Computed values

| crystal | symmetry | functional | result | lab value |
|---|---|---|---|---|
| trigonal Gd₇P₃Se₆ | No. 162 | PBE | ρ_calc 6.25 g/cm3; formation energy with respect to competing phases 11 meV atom⁻¹; cohesive energy 5.03 eV atom⁻¹ | - |
| half-Heusler LiMgBi | - | HSE06's gap, shifted by Allen-Heine-Cardona theory (PBEsol) and a learned potential's expansion (of a structure that only it relaxed) | calculated forbidden energy gap at a temperature of 300 K 0.97 eV | band gap 0.4 eV (antifluorite type) |